First-principles data

Bis(ethylcyclopentadienyl)ruthenium adsorbed on a full inhibitor layer of FC6H4NH2 (bound by FC6H4NH2 → C6H5NF* + ½ H2; 2.5 per nm²) on pristine Ru(0001) (1.57 nm² surface unit cell) was studied in optB88-vdW//r2SCAN+rVV10 (remark: not checked against measurements), where its molecular adsorption energy (negative if bound) equals -1.01 eV.
MoOCl4 adsorbed on a full inhibitor layer of butanethiol (bound by BuSH → C4H9S* + ½ H2; 6.1 per nm²), less one molecule per cell, on pristine W(110) (1.48 nm² surface unit cell) was studied in optB88-vdW//r2SCAN+rVV10 (remark: not checked against measurements; the reference layer relaxed to a lower form), where its molecular adsorption energy (negative if bound) equals -3.61 eV.
MoCl5 adsorbed on a full inhibitor layer of octylphosphonic acid (bound by OctPO3H2 + OH* → PC8H18O3* + H2O; 4.1 per nm²) on a-SiO₂ with a surface OH coverage of 4.1 per nm² (1.45 nm² surface unit cell) was studied in optB88-vdW//r2SCAN+rVV10 (remark: not checked against measurements; one patch of a glass that a learned potential made; the slab has a lower form), where its molecular adsorption energy (negative if bound) equals -0.74 eV.
Bis(ethylcyclopentadienyl)ruthenium adsorbed on a full inhibitor layer of isopropanol (bound by iPrOH → C3H7O* + ½ H2; 3.4 per nm²), less one molecule per cell, on pristine Cu(111) (1.48 nm² surface unit cell) was studied in optB88-vdW//r2SCAN+rVV10 (remark: not checked against measurements), where its molecular adsorption energy (negative if bound) equals -1.14 eV.
H2 adsorbed on amorphous HfO₂ with adsorbed O-Ru(EtCp)* (OH density 6.7 per nm²) from the reaction of Ru(EtCp)(dmpd) with O-H* that releases dimethylpentadiene (Hdmpd) (1.19 nm² surface unit cell) was studied in ωB97M-V//r2SCAN+rVV10 (remark: not checked against measurements; one patch of a glass that a learned potential made; the reference surface relaxed to a lower form), where its molecular adsorption energy (negative if bound) equals -0.22 eV.
Within optB88-vdW//r2SCAN+rVV10, tricarbonyl(trimethylenemethane)ruthenium adsorbed on a full inhibitor layer of butylsilane (bound by SiH3(nBu) → SiC4H11* + ½ H2; 5.6 per nm²), less one molecule per cell, on clean (100)-oriented TiN surface (1.78 nm² surface unit cell) (remark: not checked against measurements) is found to have a molecular adsorption energy (negative if bound) of -0.72 eV.